Computed values

compound & case & functional & remark & base-10 logarithm of the equilibrium fractional coverage of the intact adsorbate at 250 °C, without reactions \\
\hline
amorphous SiO$_{2}$ with 4.1 OH per 100 Å² of surface & (2,4-dimethylpentadienyl)(ethylcyclopentadienyl)ruthenium adsorbed on a full inhibitor layer of bis(dimethylamino)dimethylsilane (bound by SiMe2(NMe2)2 + H* → SiC4H12N* + C2H7N; 2.1 per nm²), 1.45 nm² supercell, gas pressure 10 Pa & transition-state theory on optB88-vdW//r2SCAN+rVV10 & not checked against measurements; one patch of a glass that a learned potential made; the slab has a lower form; with estimated vibrations & -5.1 \\
bare W(110) & dicarbonyl(methylcyclopentadienyl)(nitrosyl)molybdenum adsorbed on a full inhibitor layer of acetic acid (bound by AcOH → C2H3O2* + ½ H2; 7.4 per nm²), 1.48 nm² cell, gas at 10 Pa & transition-state theory on rev-vdW-DF2//r2SCAN+rVV10 & not checked against measurements; with estimated vibrations & -10.7 \\